Simulation summary

Crystal	Symmetry	Case	Functional	Substitution energy [eV]
Nb4W2Mo3	P-3m1, no. 164	Nb-site Zr (Zr_Nb) (14-fold site), site fraction 1/16	HSE06 hybrid DFT	0.69